Computed values

SrN2 in I4/mmm by PBEsol → elastic constant C13 18.84 GPa, elastic constant C33 317.0 GPa, elastic constant C44 19.26 GPa, Poisson's ratio (Hill average) 0.293, longitudinal speed of sound in a polycrystal 5.478 km/s, transverse speed of sound in a polycrystal 2.962 km/s
Ir3Si in P4/mmm by HSE06 → elastic constant C13 275.2 GPa, elastic constant C33 491.2 GPa, elastic constant C44 98.93 GPa, Poisson's ratio (Hill average) 0.342, longitudinal speed of sound in a polycrystal 5.103 km/s, transverse speed of sound in a polycrystal 2.500 km/s
Mg5HgSe4Te2 in P3m1 by PBEsol → elastic constant C13 31.80 GPa, elastic constant C33 64.45 GPa, elastic constant C44 11.57 GPa, Poisson's ratio (Hill average) 0.364, longitudinal speed of sound in a polycrystal 3.757 km/s, transverse speed of sound in a polycrystal 1.739 km/s
AgNi3Fe2 in P4/mmm by r2SCAN (remark: doubtful: it relaxed to a cell whose proportions differ from the given one's by over 8%) → elastic constant C13 157.9 GPa, elastic constant C33 199.6 GPa, elastic constant C44 86.80 GPa, largest spin moment on one atom 3.137 μB, Poisson's ratio (Hill average) 0.357, longitudinal speed of sound in a polycrystal 5.063 km/s
In2Pd in P4/mmm by PBEsol → elastic constant C13 76.30 GPa, elastic constant C33 159.1 GPa, elastic constant C44 18.05 GPa, Drude plasma energy (mean over directions) 6.949 eV, Drude plasma energy (in the basal plane) 6.699 eV, Drude plasma energy (along c) 7.425 eV
Sn2CaTe3 in P-3m1 by PBEsol → elastic constant C13 34.48 GPa, elastic constant C33 66.88 GPa, elastic constant C44 41.56 GPa, Poisson's ratio (Hill average) 0.254, longitudinal speed of sound in a polycrystal 3.705 km/s, transverse speed of sound in a polycrystal 2.128 km/s
InAgAu2Co in P3m1 by PBEsol → elastic constant C13 80.20 GPa, elastic constant C33 193.5 GPa, elastic constant C44 29.03 GPa, largest spin moment on one atom 1.344 μB, Poisson's ratio (Hill average) 0.405, longitudinal speed of sound in a polycrystal 3.488 km/s
LuZnRbBr6 in P312 by PBEsol → elastic constant C13 10.41 GPa, elastic constant C33 13.66 GPa, elastic constant C44 5.44 GPa, Poisson's ratio (Hill average) 0.328, longitudinal speed of sound in a polycrystal 2.277 km/s, transverse speed of sound in a polycrystal 1.151 km/s
Fr2GeCl4 in I4/mmm by HISS → elastic constant C13 9.70 GPa, elastic constant C33 34.66 GPa, elastic constant C44 4.78 GPa, Poisson's ratio (Hill average) 0.305, longitudinal speed of sound in a polycrystal 2.631 km/s, transverse speed of sound in a polycrystal 1.394 km/s
CaLiP in P63/mmc by PBEsol+D3 → elastic constant C13 27.10 GPa, elastic constant C33 77.90 GPa, elastic constant C44 51.20 GPa, Poisson's ratio (Hill average) 0.162, longitudinal speed of sound in a polycrystal 7.063 km/s, transverse speed of sound in a polycrystal 4.484 km/s
ZnCa4Se5 in I-4m2 by PBEsol → elastic constant C13 36.53 GPa, elastic constant C33 53.86 GPa, elastic constant C44 4.95 GPa, Poisson's ratio (Hill average) 0.440, longitudinal speed of sound in a polycrystal 3.707 km/s, transverse speed of sound in a polycrystal 1.217 km/s
Ca3SSe2 in P-3m1 by optPBE-vdW → elastic constant C13 32.38 GPa, elastic constant C33 90.81 GPa, elastic constant C44 42.06 GPa, Poisson's ratio (Hill average) 0.220, longitudinal speed of sound in a polycrystal 5.436 km/s, transverse speed of sound in a polycrystal 3.258 km/s
Zn5HgMg2Se8 in P3m1 by PBEsol → elastic constant C13 37.25 GPa, elastic constant C33 105.7 GPa, elastic constant C44 16.21 GPa, Poisson's ratio (Hill average) 0.338, longitudinal speed of sound in a polycrystal 4.038 km/s, transverse speed of sound in a polycrystal 1.998 km/s
Lu4Ba3O9 in R-3 by PBEsol → elastic constant C13 63.60 GPa, elastic constant C33 232.1 GPa, elastic constant C44 44.72 GPa, Poisson's ratio (Hill average) 0.295, longitudinal speed of sound in a polycrystal 4.882 km/s, transverse speed of sound in a polycrystal 2.633 km/s
YPt2Pd in P4/mmm by PBEsol → elastic constant C13 140.5 GPa, elastic constant C33 255.6 GPa, elastic constant C44 93.57 GPa, Drude plasma energy (mean over directions) 4.794 eV, Drude plasma energy (in the basal plane) 4.949 eV, Drude plasma energy (along c) 4.468 eV
Co4Ni3Ge2 in P-3m1 by PBEsol → elastic constant C13 114.6 GPa, elastic constant C33 417.0 GPa, elastic constant C44 51.96 GPa, largest spin moment on one atom 1.245 μB, Poisson's ratio (Hill average) 0.397, longitudinal speed of sound in a polycrystal 5.439 km/s
ordered Sr0.25Ba0.75S in P4/mmm by PBEsol → elastic constant C13 17.85 GPa, elastic constant C33 108.0 GPa, elastic constant C44 19.46 GPa, Poisson's ratio (Hill average) 0.260, longitudinal speed of sound in a polycrystal 4.451 km/s, transverse speed of sound in a polycrystal 2.535 km/s
SnCuPTe in R3m by PBEsol → elastic constant C13 42.20 GPa, elastic constant C33 107.3 GPa, elastic constant C44 22.34 GPa, Poisson's ratio (Hill average) 0.358, longitudinal speed of sound in a polycrystal 3.982 km/s, transverse speed of sound in a polycrystal 1.873 km/s
ordered Cs0.5Rb1.5Te in P-4m2 by PBEsol → elastic constant C13 8.41 GPa, elastic constant C33 20.13 GPa, elastic constant C44 4.67 GPa, Poisson's ratio (Hill average) 0.317, longitudinal speed of sound in a polycrystal 2.359 km/s, transverse speed of sound in a polycrystal 1.222 km/s
Al2NbCu in P4/mmm by r2SCAN → elastic constant C13 92.37 GPa, elastic constant C33 251.9 GPa, elastic constant C44 101.4 GPa, Poisson's ratio (Hill average) 0.236, longitudinal speed of sound in a polycrystal 6.800 km/s, transverse speed of sound in a polycrystal 3.998 km/s
YAlN2 in P3m1 by PBEsol → elastic constant C13 113.8 GPa, elastic constant C33 206.1 GPa, elastic constant C44 34.98 GPa, Poisson's ratio (Hill average) 0.360, longitudinal speed of sound in a polycrystal 6.778 km/s, transverse speed of sound in a polycrystal 3.166 km/s
Cd2Ba in P6/mmm by HSE06 (remark: doubtful: it relaxed to a cell whose proportions differ from the given one's by over 8%) → elastic constant C13 18.72 GPa, elastic constant C33 19.18 GPa, elastic constant C44 6.73 GPa, Poisson's ratio (Hill average) 0.343, longitudinal speed of sound in a polycrystal 2.404 km/s, transverse speed of sound in a polycrystal 1.175 km/s
PdTaS2 in R-3m by PBEsol → elastic constant C13 88.37 GPa, elastic constant C33 454.5 GPa, elastic constant C44 24.49 GPa, Drude plasma energy (mean over directions) 3.617 eV, Drude plasma energy (in the basal plane) 4.108 eV, Drude plasma energy (along c) 2.344 eV
InPd2Au in P4/mmm by r2SCAN → elastic constant C13 132.9 GPa, elastic constant C33 205.8 GPa, elastic constant C44 77.60 GPa, Poisson's ratio (Hill average) 0.335, longitudinal speed of sound in a polycrystal 4.224 km/s, transverse speed of sound in a polycrystal 2.105 km/s